Computed values

## Na$_2$LiWO$_3$F$_3$ (space group No. 146)
LDA results
remark: doubtful: it includes the strain energy of another functional's geometry
energy of mixing from Na3WO3F3 and Li3WO3F3 in the R3 structure: 9.902 meV/atom